Calculated properties

Formula & Space group & System & Theory & Remark & Volumetric change [%] \\
\hline
Pb2TiSnO6 & P4/mmm & at 9 GPa & GGA-PBE & - & -4.946 \\
BaPd$_{2}$P$_{2}$ & P4/mmm & at 0.5 GPa & GGA-PBE & - & -0.801 \\
MoSeTe & P6$_{3}$mc & at 8 GPa & rev-vdW-DF2 & - & -11.16 \\
ordered Sn$_{0.5}$Ge$_{0.5}$N & I$\bar{4}$2d & at 4 GPa & r2SCAN meta-GGA & - & -3.509 \\
ordered AlTe$_{0.5}$Se$_{0.25}$S$_{0.25}$ & P3m1 & at 8 GPa & PBE+D3(BJ) & - & -14.95 \\
LiHTa2O6 & R3 & at 20 GPa & GGA-PBE & - & -9.393 \\
FeCo$_{2}$ & P$\bar{6}$m2 & at 8 GPa & GGA-PBEsol & doubtful: the cells may be in different spin or electronic states, so their differences needn't come from the stated change & -5.347 \\
AlBN$_{2}$ & R3m & at 10 GPa & GGA-PBEsol & - & -3.642 \\
tetragonal BaTiO$_{3}$ & P4mm & at 4 GPa & GGA-PBEsol & - & -2.780 \\
La$_{2}$FeAlO$_{6}$ & P4/mmm & at 6 GPa & GGA-PBE & - & -2.907 \\
ordered Cd$_{0.2}$Zn$_{0.8}$Te & I$\bar{4}$m2 & at 6 GPa & GGA-PBEsol & - & -9.354 \\
ZnSiN$_{2}$ & P$\bar{6}$m2 & at 2 GPa & rev-vdW-DF2 & - & -2.808 \\
HfMoS$_{5}$ & I4mm & at 3 GPa & GGA-PBE & - & -6.108 \\
CoI$_{2}$ & P$\bar{3}$m1 & at 2 GPa & rev-vdW-DF2 & - & -6.108 \\
RuNiSi4 & R-3m & at 2.5 GPa & GGA-PBEsol & - & -1.454 \\
GeSb2Se4 & I-4m2 & at 4.5 GPa & GGA-PBEsol & - & -6.494 \\
Zn$_{2}$AsF & R3m & at 5 GPa & GGA-PBEsol & - & -8.259 \\
RhCo3 & P-6m2 & at 20 GPa & GGA-PBEsol & - & -6.685 \\
WMo2C3 & P-6m2 & at 6 GPa & GGA-PBEsol & - & -1.505 \\
CoNi$_{3}$Al$_{4}$ & P4/mmm & at 3 GPa & GGA-PBEsol & - & -1.617 \\
ordered Ba$_{0.5}$Ca$_{0.5}$Hf$_{0.5}$Ti$_{0.5}$O$_{3}$ & I$\bar{4}$ & at 2.5 GPa & DFT-LDA & - & -1.318 \\
IrPd3 & P-6m2 & at 2 GPa & DFT-LDA & - & -0.740 \\
ordered Ti$_{0.5}$Zr$_{0.5}$N & P4/mmm & at 8 GPa & GGA-PBE & - & -2.901 \\
LaYO$_{3}$ & P3m1 & at 20 GPa & GGA-PBEsol & - & -11.47 \\
Te$_{2}$MoO$_{9}$ & P$\bar{3}$m1 & at 3 GPa & GGA-PBEsol & - & -1.439 \\
GeBi4Te7 & P-3m1 & at 3 GPa & rev-vdW-DF2 & - & -6.545 \\
GaBN2 & P-62m & at 1 GPa & r²SCAN+rVV10 & - & -2.406 \\
MoReTe4 & P-6m2 & at 4 GPa & rVV10 & - & -8.220 \\
ordered W$_{0.5}$Mo$_{0.5}$S$_{0.75}$Se$_{1.25}$ & P3m1 & at 8 GPa & PBE+D3(BJ) & - & -9.610 \\
CdSnO$_{2}$ & P4/nmm & at 0.5 GPa & rVV10 & - & -1.438 \\
PbGePAs & R3m & at 8 GPa & PBE+D3(BJ) & - & -16.59 \\
ordered Zn$_{0.5}$Cd$_{0.5}$Te & P$\bar{4}$m2 & at 4.5 GPa & r2SCAN meta-GGA & - & -7.959 \\